formula  space group  theory  net magnetization [μ_B/atom]
Cs₃TlMn₂Br₈  P-3m1  r2SCAN+U+rVV10  0.0
C₁₈H₃₄CoN₄O₁₄  P-1  r2SCAN+rVV10  0.0
Nb₆Co₁₆Si₇ G phase  -  DFT-r2SCAN  0.0
Hf2Ti4In2N  I4/mmm  DFT-r2SCAN  0.0
Sc4CoRh  C2/c  DFT-r2SCAN  0.0